Computed values

## tetragonal ordered Cs1.5K0.5In3 in I-4m2
r2SCAN meta-GGA results
remark: doubtful: it includes the strain energy of another functional's geometry
enthalpy of formation: -0.29 eV/atom

## trigonal SnInPd4Ca2(10-10) surface in P-3m1, thickness t = 7.9 Å
rMS-RPBEl results
electron work function: 3.25 eV

## CdHg2S3 in Cc, (010) surface, 18.6 Å film
GGA-PBEsol results
E_vac − E_VBM: 5.58 eV

## trigonal Hf2ZrSe6 in P-31m
r2SCAN+D3(BJ) results
K0: 35 GPa

## orthorhombic ordered In0.8Al0.2P0.2Sb0.8 in Imm2
GGA-PBEsol results
remark: without LO-TO splitting
ω_max(Γ): 325 cm-1

## V3Ga2C in P4132, Al substituting for Ga, 1 in 8
r2SCAN+rVV10+SOC results
energy of substitution: -0.09 eV

## Sc2HfSiO7 in Cm, neutral Hf vacancy, 44-atom cell, from the pure elements
HSE06 hybrid DFT results
ΔEf: 17.08 eV

## monoclinic ordered In2SSe1.5Te0.5 in Pm, 2D slab, 1L nanosheet
r2SCAN+D4 results
remark: doubtful
E_vac − E_VBM: 6.09 eV

## Ba3ScAlO6 in Cmcm
HSE06 hybrid DFT results
remark: doubtful: it includes the strain energy of another functional's geometry
mixing enthalpy with respect to I4/mmm Ba3Al2O6 and I4/mmm Ba3Sc2O6: -14.98 meV/atom

## monoclinic CrTiHf2C4(010) surface in C2/m, thickness t = 7.8 Å
r2SCAN meta-GGA results
density of states within about 0.2 eV of the Fermi energy: 0.312 states/eV per atom
electron spin polarization in an energy window around EF: 15.75 %
maximum local spin moment: 1.820 μB

## tetragonal Al4Ca(100) surface in I4/mmm, thickness t = 8.6 Å
GGA-PBEsol results
γ_surf: 0.91 J m⁻²

## TiCo2Sn in P4/mmm, (110) surface, 8.7 Å film
v2-sregTM results
remark: doubtful
total magnetic moment per atom: 0.27 μ_B/atom